At the r2SCAN+rVV10 level, KAgHfCl6 [P-31c] shows a band gap pressure coefficient of -61.8 meV/GPa, a computed band-gap deformation potential dE_g/d ln V of 0.96 eV, a computed volume deformation potential of the minimum direct band gap of 0.96 eV and a hydrostatic bulk modulus of 15.5 GPa.

According to r2SCAN+rVV10, the cobalt tantalum sulfide CoTa2S5 [Cmcm] has an unscreened plasma frequency of 0.54 eV, an RMS Fermi velocity of 1.31 ×10⁵ m/s, a ρ_0 × λ of 246 ×10⁻¹⁶ Ω m², a min. plasma freq. of 0.37 eV, a max. plasma freq. of 0.76 eV and an electrical resistivity times electron mean free path (ρ·λ) for transport along the best axis of 134 ×10⁻¹⁶ Ω m².

At the r2SCAN+rVV10 level, kagome metal potassium vanadium antimonide shows a principal EFG component V_zz at the K site of 0.33 ×10²¹ V/m², a K quadrupolar asymmetry parameter η_Q of 0.40, an absolute value of the nuclear quadrupole coupling constant of potassium of 0.485 MHz, a K NQR frequency ν_NQR (highest line) of 0.249 MHz, a principal EFG component V_zz at the V site of -6.22 ×10²¹ V/m² and a V quadrupolar asymmetry parameter η_Q of 0.57.

At the DFT-r2SCAN level, Ag2CuAl intermetallic [P4mm] shows a formation energy from the elements of -0.06 eV per atom.

At the r2SCAN shifted to the HSE06 gap level, BaPb(CO3)2 [C2/c] shows an absorption threshold for vertical transitions at α = 1 μm⁻¹ of 6.00 eV, a computed offset of the absorption onset above the band gap of 0.10 eV, an absorption threshold for vertical transitions at α = 10 μm⁻¹ of 6.19 eV, an α_dir(589 nm) of 0.00 per μm and a maximum theoretical PV efficiency for a 0.5-micrometer-thick absorber (direct absorption only) of 0.0 %.

According to DFT-r2SCAN, the hafnium zinc nitride Hf4ZnN2 [Cmcm] has a mean atomic volume of 14.9 Å^3/atom.

According to DFT-r2SCAN, ScNiAl intermetallic [Pnma] has an ε_2 at 0.5 eV excluding the intraband (Drude) term of 58, an ε_2 at 0.75 eV excluding the intraband (Drude) term of 44, an ε_2 at 1 eV excluding the intraband (Drude) term of 42, an ε_2 at 1.25 eV excluding the intraband (Drude) term of 36, an ε_2 at 1.5 eV excluding the intraband (Drude) term of 27 and an ε_2 at 2 eV excluding the intraband (Drude) term of 22.

At the DFT-r2SCAN level, Fe5Al4 intermetallic [I4/mmm] shows a μ_0M of 1.25 T and a spin polarisation P(E_F) of -40 %.

At the r2SCAN+rVV10 level, the yttrium scandium telluride Y2ScTe [Amm2] shows a computed electronic band gap E_g with SOC included of 0.00 eV.

According to DFT-r2SCAN, HfAuZn2 intermetallic [F-43m] has a reflectance dip wavelength of 430 nm and a reflectance at the dip of 42 %.

According to DFT-HSE06, the lithium dysprosium erbium sulfide Li2DyErS4 [P2/m] (remark: 4f levels left out) has a computed minimum direct energy gap of 2.89 eV.

At the r2SCAN+rVV10 level, the francium lithium telluride FrLi3Te2 [C2/m] shows a mean atomic volume of 30.4 Å^3/atom.

According to DFT-r2SCAN, La8Pd5Au [I-4] has a DOS at E_F of 1.03 per eV per atom.

At the DFT-r2SCAN level, SrPdSn2 intermetallic [Cmcm] shows an average net Bader charge per Sr atom of 1.41 e, an average net Bader charge per Pd atom of -0.98 e and an average net Bader charge per Sn atom of -0.21 e.

According to r2SCAN+rVV10, C16H18Cs2N4O12V2 [P-1] has an effective mass of electrons in the layer plane of 0.82 m_0, an electron DOS mass m_de of 2.2 m_0, a CB effective density of states at 300 K of 8e+19 cm^-3, an energy difference between the first and second conduction bands of 0.80 eV, an effective mass of holes of 3.1 m_0 and a hole eff. mass (in-plane) of 2.7 m_0.

According to r2SCAN+rVV10, Ba6N3HBr2 [P-3m1] has an electron DOS mass m_de of 1.5 m_0, a CB effective density of states at 300 K of 4.8e+19 cm^-3, an energy difference between the first and second conduction bands of 0.01 eV, an effective mass of holes of 2.1 m_0, a density-of-states mass m_d* for holes of 5.0 m_0 and a valence-band effective DOS at 300 K of 2.8e+20 cm^-3.

At the DFT-HSE06 level, the strontium plutonium oxide Sr2PuO4 [Pbam] shows a computed band-gap energy of 3.49 eV.

According to DFT-r2SCAN, Sc5MgAl4 intermetallic [P4/mmm] has a principal EFG component V_zz at the Mg site of 0.88 ×10²¹ V/m², a Mg quadrupolar asymmetry parameter η_Q of 0.00, an absolute value of the nuclear quadrupole coupling constant of magnesium of 4.22 MHz and a Mg NQR frequency ν_NQR (highest line) of 1.27 MHz.

According to DFT-r2SCAN, the holmium tungsten carbide HoWC2 [Pnma] has a distance between the nearest tungsten and carbon atoms of 2.01 Å and a distance between the nearest holmium and carbon atoms of 2.44 Å.

At the DFT-r2SCAN level, Ra2UO2(PO4)2 [C2/m] shows a distance between the nearest phosphorus and oxygen atoms of 1.51 Å, a distance between the nearest uranium and oxygen atoms of 1.79 Å and a distance between the nearest radium and oxygen atoms of 2.73 Å.

At the DFT-r2SCAN level, AgZnSn intermetallic [C2/m] shows a real part of the dielectric function at 633 nm of -20 and an ε_2 at 633 nm of 27.

According to DFT-r2SCAN, Al10Si2O19 [Cmc21] has an electron DOS mass m_de of 0.52 m_0, a CB effective density of states at 300 K of 9.5e+18 cm^-3, an energy difference between the first and second conduction bands of 0.78 eV, an effective mass of holes of 8.5 m_0, a density-of-states mass m_d* for holes of 8.1 m_0 and a valence-band effective DOS at 300 K of 5.8e+20 cm^-3.

According to DFT-r2SCAN, Gd3Ag3GeSi2 [P-62m] has a principal EFG component V_zz at the Ge site of 5.45 ×10²¹ V/m², a Ge quadrupolar asymmetry parameter η_Q of 0.05, an absolute value of the nuclear quadrupole coupling constant of germanium of 25.8 MHz, a Ge NQR frequency ν_NQR (highest line) of 4.30 MHz, a principal EFG component V_zz at the Si site of -2.83 ×10²¹ V/m² and a Si quadrupolar asymmetry parameter η_Q of 0.02.

According to DFT-r2SCAN, Ti2VFe [P4/mmm] has an incompressibility of 147 GPa.

At the DFT-r2SCAN level, cobalt sulfoantimonide [Pbca] shows an absolute value of the nuclear quadrupole coupling constant of antimony of 487 MHz, a Sb NQR frequency ν_NQR (highest line) of 145 MHz, a principal EFG component V_zz at the S site of 5.30 ×10²¹ V/m², a S quadrupolar asymmetry parameter η_Q of 0.41, an absolute value of the nuclear quadrupole coupling constant of sulfur of 8.90 MHz and a S NQR frequency ν_NQR (highest line) of 4.57 MHz.

At the DFT-r2SCAN level, Hf2Zr3Ni2 intermetallic [C2/m] shows a formation energy from the elements of -0.24 eV per atom.

At the DFT-r2SCAN level, Hf4NS5 [C2/m] shows a mean Bader atomic volume of hafnium of 12.3 Å^3, a mean Bader atomic volume of nitrogen of 13.6 Å^3 and a mean Bader atomic volume of sulfur of 24.4 Å^3.

According to r2SCAN+U, Ni3TeO6 [R3] has a net spin moment of 0.00 Bohr magnetons per atom.

At the DFT-r2SCAN level, Sr2NdCu2GaO7 [Ima2] shows an incompressibility of 126 GPa.

At the DFT-r2SCAN level, Y2RuCu [P4/mmm] shows a color coordinate L* of 80, an a* coordinate in CIELAB color space of -4, a b* (CIELAB color) of 8 and a metric chroma C*_ab of 9.

According to DFT-r2SCAN, the iron nickel boride FeNi3B2 [Fmm2] has a net spin moment of 0.51 Bohr magnetons per atom.

At the DFT-r2SCAN level, the actinium niobium oxide Ac5Nb2O12 [C2/m] shows a net spin moment of 0.00 Bohr magnetons per atom.